First-principles data

formula; symmetry; system; theory; result
Rh₅Ni; No. 123; at p = 4 GPa; WC; density of states within about 0.2 eV of the Fermi energy 1.436 states/eV per atom
FeCu4S4; I-42m; -; GGA-PBEsol; "density of states within about 0.2 eV of the Fermi energy 0.340 states/eV per atom; spin polarization ratio near the Fermi energy 87.39 %; modulus of rigidity (Hill average) 35.42 GPa; VRH Young's modulus 94.50 GPa; elastic tensor component C11 134.4 GPa; elastic tensor component C12 72.36 GPa"
Hf₃ZrC₂N₂; No. 65; -; DFT-LDA; density of states within about 0.2 eV of the Fermi energy 0.228 states/eV per atom
Zr₂SSeTe₂; No. 156; +1% axial strain along [11-20] at fixed cross-section; rev-vdW-DF2; "density of states within about 0.2 eV of the Fermi energy 0.234 states/eV per atom; strain energy 0.667 meV/atom; uniaxial stress (tension positive) 0.885 GPa"